DFT (PBEsol) gives Cu randomly substituted for Rh in Rh (elemental rhodium) in Fm-3m, cubic (2.9 per 100 lattice sites) a typical distance from Cu to the nearest Cu of 4.15 Å, a typical distance from Cu to the nearest Rh of 2.66 Å and a typical distance from Rh to the nearest Rh of 2.66 Å.